Calculated properties

Q: What does DFT (PBEsol) give for cubic TiPbO3?
A: The E_form is -2.4 eV atom⁻¹.
In the lab, TiPbO3 (macedonite, P4mm) shows a formation enthalpy of -1198.7 kJ/mol (298.15 K).

Q: What does DFT (PBEsol) give for AlGaPd2Zn4 [P-6m2, hexagonal]?
A: The E_form is -0.4 eV atom⁻¹.

Task: estimate the DFT (PBEsol) result for Nb4InAlC2 [P-6m2].
Answer: E_form -0.6 eV atom⁻¹

Q: What does rMS-RPBEl give for CdIr7 [Fm-3m, cubic]?
A: The E_form is 0.2 eV atom⁻¹.

Q: What does r2SCAN meta-GGA give for Co6TiTaSc4 [I4/mmm, tetragonal] (remark: doubtful)?
A: The E_form is -0.4 eV atom⁻¹.

Task: estimate the optB86b-vdW result for W3VS7Te [P3m1, trigonal].
Answer: E_form -0.9 eV atom⁻¹

Task: estimate the DFT-LDA result for SnLi2GeS4 [Cm, monoclinic] (remark: doubtful: it includes the strain energy of another functional's geometry).
Answer: E_form -0.9 eV atom⁻¹

Task: estimate the vdW-DF2 result for Ba2AgB2O6 [C2/m] (remark: doubtful: it includes the strain energy of another functional's geometry).
Answer: E_form -2.6 eV atom⁻¹

Q: What does r2SCAN meta-GGA give for Cu4In3 [I4/mmm]?
A: The E_form is 0.1 eV atom⁻¹.

Task: estimate the DFT-LDA result for PbNi5As [P4/mmm, tetragonal] (remark: doubtful: it includes the strain energy of another functional's geometry).
Answer: E_form 0.0 eV atom⁻¹

Task: estimate the rev-vdW-DF2 result for Ge2AlTaO6 [R-3, rhombohedral] (R-3 configuration, 100% heteroatomic pairs).
Answer: E_form -2.4 eV atom⁻¹

Q: What does DFT (PBEsol) give for CdHg2Zn2Se5 [R3m]?
A: The E_form is -0.4 eV atom⁻¹.

Task: estimate the DFT (PBEsol) result for CuAgSi4Sb6 [Cm].
Answer: E_form 0.2 eV atom⁻¹

Task: estimate the PET-OMat-S (machine-learned potential) result for Bi2SnZr6 [P-62m, hexagonal].
Answer: E_form -0.3 eV atom⁻¹

Q: What does DFT (PBEsol) give for TiWRu3Al3 [Pmm2]?
A: The E_form is -0.3 eV atom⁻¹.

Task: estimate the MACE-MPA-0 (machine-learned potential) result for NiZnC6N6 [Fm-3m].
Answer: E_form 0.4 eV atom⁻¹

Task: estimate the SevenNet-l3i5 (machine-learned potential) result for RuZrTi2N4 [P-6m2, hexagonal].
Answer: E_form -0.9 eV atom⁻¹

Q: What does DFT (PBEsol) give for Pb3Zn4SiAs8 [C2, monoclinic]?
A: The E_form is 0.0 eV atom⁻¹.

Task: estimate the DFT (PBEsol) result for WNi4 [I4/m].
Answer: E_form -0.1 eV atom⁻¹

Q: What does r2SCAN meta-GGA give for GaIrTiBa [F-43m, cubic]?
A: The E_form is 0.1 eV atom⁻¹.

Q: What does vdW-DF2 give for Pb3Cd3S2Te4 [P4mm] (remark: doubtful: it includes the strain energy of another functional's geometry)?
A: The E_form is -0.4 eV atom⁻¹.

Task: estimate the optB88-vdW result for RhAgCu2 [Pmm2] (remark: doubtful: it includes the strain energy of another functional's geometry).
Answer: E_form 0.1 eV atom⁻¹

Q: What does r2SCAN meta-GGA give for PtLaIn2 [Cmcm, orthorhombic]?
A: The E_form is -0.9 eV atom⁻¹.

Task: estimate the r2SCAN meta-GGA result for MgMnCl4 [P2/m] (remark: doubtful: it includes the strain energy of another functional's geometry).
Answer: E_form -1.9 eV atom⁻¹